- cubic ordered Si<sub>0.5</sub>Ge<sub>0.125</sub>Sn<sub>0.375</sub> [P-43m, no. 215]: PET-OMat-S (machine-learned potential) volume 26.4 Å³/atom
- rhombohedral LaAuGa<sub>2</sub> [R-3m, no. 166]: WC density of states within about 0.2 eV of the Fermi level 0.490 states/eV per atom, mean Fermi velocity 5.429 10⁵ m/s
- orthorhombic ordered Cs<sub>0.25</sub>K<sub>0.75</sub>Cl [Cmmm, no. 65]: HSE06 lattice constant a 9.269 Å, lattice constant b 13.08 Å, lattice constant c 4.610 Å, density 2.330 g/cm³, mean distance to the nearest neighbour 3.211 Å, shortest distance from Cl to its first shell of neighbours 3.150 Å
- cubic RuRhAl<sub>2</sub> [Fm-3m, no. 225], on the lattice of RuNiAl2: r²SCAN density of states within about 0.2 eV of the Fermi level 0.241 states/eV per atom, mean Fermi velocity 9.410 10⁵ m/s, Drude plasma energy (mean over directions) 6.762 eV, resistivity times mean free path, ρλ (mean over directions) 10.50 10⁻¹⁶ Ω m²
- tetragonal Al<sub>2</sub>Si [P4/nmm, no. 129]: PET-OMAD-S (machine-learned potential) volume 16.2 Å³/atom
- rhombohedral CdSrICl<sub>3</sub> [R3m, no. 160]: HSE06 calculated smallest direct gap 2.797 eV
- rhombohedral PdSnF<sub>6</sub> [R-3, no. 148], +0.75% biaxial strain in the (0001) plane: r²SCAN (remark: doubtful: two programs disagree under PBEsol) volume 14.8 Å³/atom
- tetragonal Ti<sub>4</sub>V [I4/m, no. 87]: GGA-PBEsol formation energy 0.08 eV/atom